{"formula": "LaHfCo", "sg": "P4/nmm, tetragonal", "xc": "r2SCAN meta-GGA", "E_form [eV per atom]": -0.13}
{"formula": "DyNi4P2", "sg": "P42/mnm", "xc": "r2SCAN meta-GGA", "E_form [eV per atom]": -0.87}
{"formula": "La2FeCo2", "sg": "Immm, orthorhombic", "xc": "r2SCAN meta-GGA", "E_form [eV per atom]": 0.08}
{"formula": "CsCu2TcI8", "sg": "C2/m, monoclinic", "xc": "r2SCAN+U+rVV10", "E_form [eV per atom]": -0.48}
{"formula": "Sr4Pt2Cu", "sg": "R-3m", "xc": "r2SCAN meta-GGA", "E_form [eV per atom]": -0.52}
{"formula": "CaTiSb", "sg": "P4/nmm, tetragonal", "xc": "r2SCAN meta-GGA", "E_form [eV per atom]": -0.81}
{"formula": "Ba2Rh3Ge", "sg": "R-3m, rhombohedral", "xc": "r2SCAN meta-GGA", "E_form [eV per atom]": -0.42}
{"formula": "K3Sc3ZrSe8", "sg": "R-3m, rhombohedral", "xc": "r2SCAN+rVV10", "E_form [eV per atom]": -1.84}
{"formula": "Au4GeP10", "sg": "R3m, rhombohedral", "xc": "r2SCAN meta-GGA", "E_form [eV per atom]": -0.09}
{"formula": "C14H10Cl4Fe2N8", "sg": "P2_1/c, monoclinic", "xc": "r2SCAN+rVV10", "E_form [eV per atom]": -0.17}
{"formula": "BiMnWO6", "sg": "Cc, monoclinic", "xc": "r2SCAN+U", "E_form [eV per atom]": -1.93}
{"formula": "HfNbSn", "sg": "I4/mmm, tetragonal", "xc": "r2SCAN meta-GGA", "E_form [eV per atom]": -0.35}